Simulation summary

With HSE06, we obtain for F at the O position next to an O vacancy in monoclinic hafnium oxide (on the O site with 3 Hf neighbours at a mean 2.08 Å and the O site with 3 Hf neighbours at a mean 2.08 Å, net spin 0 μB at charge +3 and 1 μB at charge +2) (remark: the pair isn't bound at some charges; such values missed their lab check) a Franck–Condon energy EFC in final charge state +3, from the ground-state geometry of initial charge state +2 of 1.31 eV, a SHR in charge state +3, from the geometry of charge state +2 of 44, an effective vibrational energy ħΩ of the charge +3 state along the +3/+2 configuration coordinate of 25 meV, a Franck–Condon energy EFC in final charge state +2, from the ground-state geometry of initial charge state +3 of 1.30 eV, a SHR in charge state +2, from the geometry of charge state +3 of 43 and an effective vibrational energy ħΩ of the charge +2 state along the +3/+2 configuration coordinate of 26 meV. With HSE06, we obtain for a Li interstitial defect in alpha-quartz silica (space group P3₂21) (net spin 0 μB at charge +1 and 1 μB at charge 0) (remark: one charge is never the lowest (negative U); from an extrapolated curve; such values missed their lab check) a Franck–Condon energy EFC in final charge state 0, from the ground-state geometry of initial charge state +1 of 2.42 eV and a SHR in charge state 0, from the geometry of charge state +1 of 60. With r2SCAN, we obtain for Ti at the Si position in 4H-silicon carbide (space group P6₃mc) (on the quasi-cubic site of Si, net spin 0 μB at charge 0 and 1 μB at charge -1) (remark: one charge would lose its carrier to a band; such values missed their lab check) a Franck–Condon energy EFC in final charge state 0, from the ground-state geometry of initial charge state -1 of 0.35 eV, a SHR in charge state 0, from the geometry of charge state -1 of 5.7, an effective vibrational energy ħΩ of the charge 0 state along the 0/-1 configuration coordinate of 51 meV, an effective vibrational energy ħΩ of the charge -1 state along the 0/-1 configuration coordinate of 46 meV and a FWHM at 0 K of the luminescence from hole capture by a centre of charge -1 of 0.37 eV. Calculations on Sn on Si's site next to interstitial Si in diamond cubic Si (space group Fd-3m) (net spin 1 μB at charge +1 and 0 μB at charge 0, in a metastable form at charge +1) with DD-r²SCAN (remark: one charge is never the lowest (negative U); it has rearranged away from the named sites; the pair isn't bound at some charges; such values missed their lab check) yield a Franck–Condon energy EFC in final charge state +1, from the ground-state geometry of initial charge state 0 of 0.61 eV and a Franck–Condon energy EFC in final charge state 0, from the ground-state geometry of initial charge state +1 of 0.12 eV. With r2SCAN, we obtain for vanadium (V, which isn't a vacancy) on Ga's site in InGaZnO4 (space group P2/m) (with its cations ordered, net spin 1 μB at charge +1 and 2 μB at charge 0) (remark: one charge would lose its carrier to a band; such values missed their lab check) a Franck–Condon energy EFC in final charge state +1, from the ground-state geometry of initial charge state 0 of 1.03 eV, a SHR in charge state +1, from the geometry of charge state 0 of 29, an effective vibrational energy ħΩ of the charge +1 state along the +1/0 configuration coordinate of 30 meV, an effective vibrational energy ħΩ of the charge 0 state along the +1/0 configuration coordinate of 29 meV and a FWHM at 0 K of the luminescence from hole capture by a centre of charge 0 of 0.42 eV. Calculations on an Ir interstitial defect in sapphire (alumina) (net spin 0 μB at charge +3 and 1 μB at charge +2, in a metastable form at charge +2) with HSE06 (remark: the same atoms are lower as another defect; such values missed their lab check) yield a Franck–Condon energy EFC in final charge state +3, from the ground-state geometry of initial charge state +2 of 1.90 eV, a SHR in charge state +3, from the geometry of charge state +2 of 28, an effective vibrational energy ħΩ of the charge +3 state along the +3/+2 configuration coordinate of 60 meV, a Franck–Condon energy EFC in final charge state +2, from the ground-state geometry of initial charge state +3 of 1.85 eV, a SHR in charge state +2, from the geometry of charge state +3 of 31 and an effective vibrational energy ħΩ of the charge +2 state along the +3/+2 configuration coordinate of 53 meV. Calculations on an Au interstitial defect in α-gallium nitride (net spin 0 μB at charge +1 and 1 μB at charge 0, in a metastable form at charge +1) with DD-r²SCAN (remark: from an extrapolated curve; such values missed their lab check) yield a Franck–Condon energy EFC in final charge state 0, from the ground-state geometry of initial charge state +1 of 1.24 eV. Calculations on Hf on Si's site in beta-Si3N4 (space group P63/m) (net spin 0 μB at charge 0 and 1 μB at charge -1) with r2SCAN (remark: such values missed their lab check) yield a Franck–Condon energy EFC in final charge state 0, from the ground-state geometry of initial charge state -1 of 1.13 eV, a SHR in charge state 0, from the geometry of charge state -1 of 27, an effective vibrational energy ħΩ of the charge 0 state along the 0/-1 configuration coordinate of 37 meV, a Franck–Condon energy EFC in final charge state -1, from the ground-state geometry of initial charge state 0 of 0.85 eV, a SHR in charge state -1, from the geometry of charge state 0 of 21 and an effective vibrational energy ħΩ of the charge -1 state along the 0/-1 configuration coordinate of 33 meV. With r2SCAN, we obtain for Rh at the Zr position in monoclinic zirconia (net spin 2 μB at charge +1 and 1 μB at charge 0) (remark: such values missed their lab check) a Franck–Condon energy EFC in final charge state +1, from the ground-state geometry of initial charge state 0 of 0.60 eV, a SHR in charge state +1, from the geometry of charge state 0 of 12, an effective vibrational energy ħΩ of the charge +1 state along the +1/0 configuration coordinate of 37 meV, a Franck–Condon energy EFC in final charge state 0, from the ground-state geometry of initial charge state +1 of 0.72 eV, a SHR in charge state 0, from the geometry of charge state +1 of 15 and an effective vibrational energy ħΩ of the charge 0 state along the +1/0 configuration coordinate of 39 meV.